First-principles data

ordered Mg0.5Zn0.5Se [R3m, No. 160], -3.6% biaxial strain in the (0001) plane / evGW0@r2SCAN / calculated lowest direct bandgap 3.396 eV
YSH [P-6m2, No. 187], +0.8% biaxial strain in the (11-20) plane / HSE06 / calculated lowest direct bandgap 3.056 eV
AuGaSe2 [P-4m2, No. 115], on the lattice of AgGaSe2 / HISS / calculated lowest direct bandgap 0.427 eV
GaAl2BP4 [R3m], +2.4% biaxial strain in the (0001) plane, other dimensions held / M05-2X / calculated lowest direct bandgap 3.776 eV